Calculated properties

With r²SCAN+U, we obtain for Mg3Ti4(PO4)6 (P-1) a bulk modulus divided by modulus of rigidity of 1.88, a P-wave velocity VP of 7.74 km s⁻¹, a shear sound velocity of 4.32 km s⁻¹, an average sound velocity of 4.80 km s⁻¹, a Debye temperature of 637 K and a κ_min of 1.8 W/m-K. With r²SCAN+rVV10, we obtain for monoclinic As4Si2Sr3 (C2/c, No. 15) a bulk modulus divided by modulus of rigidity of 1.47, a P-wave velocity VP of 4.65 km s⁻¹, a shear sound velocity of 2.78 km s⁻¹, an average sound velocity of 3.07 km s⁻¹, a Debye temperature of 306 K and a κ_min of 0.64 W/m-K. Calculations on tetragonal BiInLa6 (P4/mmm, No. 123) with r2SCAN (remark: metallic, and in good metals electrons carry most of the heat) yield a bulk modulus divided by modulus of rigidity of 1.86, a P-wave velocity VP of 3.08 km s⁻¹, a shear sound velocity of 1.72 km s⁻¹, an average sound velocity of 1.91 km s⁻¹, a Debye temperature of 178 K and a κ_min of 0.35 W/m-K. With r²SCAN+U, we obtain for Ni2O(BO3) (Pnma) a bulk modulus divided by modulus of rigidity of 2.27, a P-wave velocity VP of 7.36 km s⁻¹, a shear sound velocity of 3.88 km s⁻¹, an average sound velocity of 4.34 km s⁻¹, a Debye temperature of 619 K and a κ_min of 1.9 W/m-K. With r2SCAN, we obtain for Sc6C2O3N (C2/m) (remark: metallic, and in good metals electrons carry most of the heat) a bulk modulus divided by modulus of rigidity of 1.34, a P-wave velocity VP of 9.32 km s⁻¹, a shear sound velocity of 5.70 km s⁻¹, an average sound velocity of 6.29 km s⁻¹, a Debye temperature of 826 K and a κ_min of 2.2 W/m-K. With r²SCAN+rVV10, we obtain for NiMnTeS (R3m) (remark: metallic, and in good metals electrons carry most of the heat) a bulk modulus divided by modulus of rigidity of 3.49, a P-wave velocity VP of 3.05 km s⁻¹, a shear sound velocity of 1.39 km s⁻¹, an average sound velocity of 1.57 km s⁻¹, a Debye temperature of 170 K and a κ_min of 0.43 W/m-K. With r2SCAN, we obtain for monoclinic CmTaO4 (P2/c, No. 13) a bulk modulus divided by modulus of rigidity of 2.26, a P-wave velocity VP of 4.90 km s⁻¹, a shear sound velocity of 2.59 km s⁻¹, an average sound velocity of 2.89 km s⁻¹, a Debye temperature of 366 K and a κ_min of 1.0 W/m-K. Calculations on CaIrO3-type GeMgO3 with r2SCAN yield a bulk modulus divided by modulus of rigidity of 2.49, a P-wave velocity VP of 7.41 km s⁻¹, a shear sound velocity of 3.79 km s⁻¹, an average sound velocity of 4.25 km s⁻¹, a Debye temperature of 605 K and a κ_min of 1.9 W/m-K. Experimentally, GeMgO3 (ilmenite structure, R-3) has a longitudinal speed of sound of 7.97 km/s (polycrystal) and a transverse speed of sound of 4.21 km/s (polycrystal). With r2SCAN, we obtain for YMg2Au4Zn (R-3m) (remark: metallic, and in good metals electrons carry most of the heat) a bulk modulus divided by modulus of rigidity of 3.66, a P-wave velocity VP of 3.40 km s⁻¹, a shear sound velocity of 1.52 km s⁻¹, an average sound velocity of 1.72 km s⁻¹, a Debye temperature of 192 K and a κ_min of 0.51 W/m-K. With r2SCAN, we obtain for tetragonal CuIn5La (P4/mmm, No. 123) (remark: metallic, and in good metals electrons carry most of the heat) a bulk modulus divided by modulus of rigidity of 2.54, a P-wave velocity VP of 3.46 km s⁻¹, a shear sound velocity of 1.76 km s⁻¹, an average sound velocity of 1.97 km s⁻¹, a Debye temperature of 202 K and a κ_min of 0.46 W/m-K. Calculations on orthorhombic Mg3Sr3Zn8 (Immm, No. 71) with r2SCAN (remark: metallic, and in good metals electrons carry most of the heat) yield a bulk modulus divided by modulus of rigidity of 1.81, a P-wave velocity VP of 4.11 km s⁻¹, a shear sound velocity of 2.32 km s⁻¹, an average sound velocity of 2.58 km s⁻¹, a Debye temperature of 275 K and a κ_min of 0.62 W/m-K. With r2SCAN, we obtain for AgCuPO4 (P21/c) a bulk modulus divided by modulus of rigidity of 2.84, a P-wave velocity VP of 4.77 km s⁻¹, a shear sound velocity of 2.34 km s⁻¹, an average sound velocity of 2.62 km s⁻¹, a Debye temperature of 344 K and a κ_min of 1.0 W/m-K. With r2SCAN, we obtain for LaInO3 (Imma) a bulk modulus divided by modulus of rigidity of 2.75, a P-wave velocity VP of 5.64 km s⁻¹, a shear sound velocity of 2.79 km s⁻¹, an average sound velocity of 3.13 km s⁻¹, a Debye temperature of 386 K and a κ_min of 1.1 W/m-K. Calculations on orthorhombic Fe6O13Sr4 (Iba2, No. 45) with r²SCAN+U yield a bulk modulus divided by modulus of rigidity of 2.17, a P-wave velocity VP of 6.32 km s⁻¹, a shear sound velocity of 3.37 km s⁻¹, an average sound velocity of 3.77 km s⁻¹, a Debye temperature of 481 K and a κ_min of 1.3 W/m-K. Calculations on La2Rh4AuSb3 (P-4m2) with r2SCAN (remark: metallic, and in good metals electrons carry most of the heat) yield a bulk modulus divided by modulus of rigidity of 4.26, a P-wave velocity VP of 4.14 km s⁻¹, a shear sound velocity of 1.75 km s⁻¹, an average sound velocity of 1.98 km s⁻¹, a Debye temperature of 212 K and a κ_min of 0.55 W/m-K. With r2SCAN, we obtain for NaH3Se2O6 (P21/c) a bulk modulus divided by modulus of rigidity of 1.50, a P-wave velocity VP of 3.54 km s⁻¹, a shear sound velocity of 2.10 km s⁻¹, an average sound velocity of 2.33 km s⁻¹, a Debye temperature of 303 K and a κ_min of 0.82 W/m-K. Calculations on Zn2SnSiAs4 (I-42m) with r2SCAN yield a bulk modulus divided by modulus of rigidity of 1.68, a P-wave velocity VP of 4.92 km s⁻¹, a shear sound velocity of 2.84 km s⁻¹, an average sound velocity of 3.15 km s⁻¹, a Debye temperature of 329 K and a κ_min of 0.72 W/m-K. Calculations on triclinic C8H8Cu3Na2O16 (P-1, No. 2) with r²SCAN+rVV10 yield a bulk modulus divided by modulus of rigidity of 2.06, a P-wave velocity VP of 3.61 km s⁻¹, a shear sound velocity of 1.96 km s⁻¹, an average sound velocity of 2.19 km s⁻¹, a Debye temperature of 292 K and a κ_min of 0.84 W/m-K. Calculations on monoclinic AlKLi4O4 (P2_1/c, No. 14) with r2SCAN yield a bulk modulus divided by modulus of rigidity of 1.61, a P-wave velocity VP of 7.21 km s⁻¹, a shear sound velocity of 4.20 km s⁻¹, an average sound velocity of 4.66 km s⁻¹, a Debye temperature of 626 K and a κ_min of 1.8 W/m-K. Calculations on orthorhombic Ni3Sc2Si5 (Ibam, No. 72) with r2SCAN (remark: metallic, and in good metals electrons carry most of the heat) yield a bulk modulus divided by modulus of rigidity of 2.20, a P-wave velocity VP of 7.10 km s⁻¹, a shear sound velocity of 3.78 km s⁻¹, an average sound velocity of 4.22 km s⁻¹, a Debye temperature of 523 K and a κ_min of 1.4 W/m-K. With r2SCAN, we obtain for YCuGa3 (I-4m2) (remark: metallic, and in good metals electrons carry most of the heat) a bulk modulus divided by modulus of rigidity of 1.80, a P-wave velocity VP of 4.92 km s⁻¹, a shear sound velocity of 2.78 km s⁻¹, an average sound velocity of 3.09 km s⁻¹, a Debye temperature of 355 K and a κ_min of 0.86 W/m-K. Calculations on rhombohedral GeNb2O6 (R3, No. 146) with r2SCAN yield a bulk modulus divided by modulus of rigidity of 1.40, a P-wave velocity VP of 5.14 km s⁻¹, a shear sound velocity of 3.11 km s⁻¹, an average sound velocity of 3.44 km s⁻¹, a Debye temperature of 428 K and a κ_min of 1.1 W/m-K. Calculations on tetragonal Co2RhV (P4/mmm, No. 123) with r2SCAN (remark: metallic, and in good metals electrons carry most of the heat) yield a bulk modulus divided by modulus of rigidity of 1.80, a P-wave velocity VP of 6.21 km s⁻¹, a shear sound velocity of 3.51 km s⁻¹, an average sound velocity of 3.90 km s⁻¹, a Debye temperature of 506 K and a κ_min of 1.4 W/m-K. Calculations on orthorhombic TeTi5 (Cmmm, No. 65) with r2SCAN (remark: metallic, and in good metals electrons carry most of the heat) yield a bulk modulus divided by modulus of rigidity of 2.70, a P-wave velocity VP of 5.31 km s⁻¹, a shear sound velocity of 2.64 km s⁻¹, an average sound velocity of 2.97 km s⁻¹, a Debye temperature of 338 K and a κ_min of 0.86 W/m-K.